Calculated properties

r2SCAN+rVV10//rev-vdW-DF2 run on the reaction CH3CH2I* → CH2CH2I* + H* on Rh(111) precovered with 9.9 CO per nm², 1.01 nm² cell (remark: not checked against measurements; the slab's lower magnetic state isn't used) finished: reaction energy (each species adsorbed separately) = 0.73 eV
r2SCAN run on monoclinic HfO2 (space group P21/c), C on O's site next to Ca on Hf's site, in its lowest form at each charge (remark: the supercell may bias an open shell's anisotropy; not checked against measurements) finished: lowest principal value of the elastic dipole (positive if it expands the crystal) (charge -1, Fermi level at the valence band top) = 6.8 eV, middle principal value of the elastic dipole (positive if it expands the crystal) (charge -1, Fermi level at the valence band top) = 14.9 eV, highest principal value of the elastic dipole (positive if it expands the crystal) (charge -1, Fermi level at the valence band top) = 23.3 eV
HSE06 run on As vacancy near the interface of pseudomorphic Al0.25Ga0.75As on GaAs(001), 5.0 Å into Al0.25Ga0.75As from interface 1, local environment 1 Al + 3 Ga (remark: one site in one model; this method missed its lab check) finished: isotropic Ga-69 hyperfine coupling of the atom with the most spin (charge state 0) = 1685.7 MHz
r2SCAN on HSE06 geometries run on 2H-AlN, (C_{N} + C_{N}) complex, charge +1, spin 1/2, about Cs symmetry, nucleus: Al with 3 N at 1.87 to 1.90 Å and 1 C at 2.04 Å, 2.04 Å from the atom with the most spin, mean of 2 alike (remark: this charge is never the stable one; the isotropic part lacks core polarization) finished: isotropic ²⁷Al hyperfine coupling a = 67.7 MHz, axial ²⁷Al hyperfine coupling b (A∥ = a + 2b) = 9.79 MHz
transition-state theory on RPBE//r2SCAN+rVV10 run on Si(100)-(2×1):H with one H per dimer atom, etch step Br2(g) → Br (held as an anion, near the surface but with no covalent bond to it) + Br (on a further Si and a further Si), with the surface's Si-Si parted (the first reaction of Br2 near the Si-Si back bond of (*Si)2(*SiH)SiBr), 1.18 nm² supercell (remark: r2SCAN+rVV10 missed its lab check on barriers; another bond may react more easily) finished: log10 of the rate of crossing the barrier in s⁻¹ (from the gas at 1 Torr, per free site, 25 °C) = -10.0, log10 of the rate of crossing the barrier in s⁻¹ (from the gas at 1 Torr, per free site, 250 °C) = -5.0, log10 of the rate of crossing the barrier in s⁻¹ (from the gas at 1 Torr, per free site, 600 °C) = -2.2
HSE06-D3(BJ)//r2SCAN+rVV10 run on Ge(111) covered by 1 ML Br (one per top Ge atom), etch step (*Ge)3GeBr + H2O(g) → (*Ge)3Ge(OH) + HBr(g) (H2O replacing Br), surface unit cell of 1.25 nm² (remark: not checked against measurements) finished: adsorption energy before reaction (negative if bound) = -0.14 eV, reaction energy (from the separated reactants to the separated products) = 0.86 eV, reaction energy (from the separated reactants to the adsorbed products, before desorption) = 0.50 eV, desorption energy of the gaseous product = 0.36 eV
r2SCAN+rVV10 run on hydrogenated amorphous silicon carbonitride (a-SiCN:H, 21 at.% H, Si46N32C26H28 cell), reaction Si-N + HCl → Si-Cl + H-N of one molecule with one Si-N bond, at one 1.73 Å bond picked as typical, with the attacked Si bonded to 2 N and 2 C, and the leaving N to 3 Si at angles of 121° and 122° to the bond, before the molecule comes (remark: the glass is a bond-switching model) finished: Bader charge of the attacked Si = 2.95 e, Bader charge of the leaving N = -2.30 e
r2SCAN+rVV10//rev-vdW-DF2 run on reaction RuCp2* → Ru(Cp)* + (Cp)* on Ru(0001) precovered with 5.0 O per nm², 1.59 nm² surface supercell (remark: the same calculation in rev-vdW-DF2 missed its lab check on clean surfaces' barriers; DFT didn't follow the whole path) finished: energy of the transition state relative to the gas-phase reactant = 0.15 eV